Computed values

crystal & space group & functional & magnetic moment [μB per atom] \\
\hline
CrZrSbO6 & P42nm & r2SCAN+U & 0.00 \\
ScZr5Zn4 & #123 & r²SCAN & 0.08 \\
LaNpF6 & #38 & r2SCAN+U & 0.50 \\
Sc10RuAl3 & #194 & r²SCAN & 0.00 \\